First-principles data

crystal, space group, case, method, electron work function [eV]
Ti2VSi2Ge, Cmmm, "(010) surface, 8.6 Å film", DFT (PBEsol), 3.9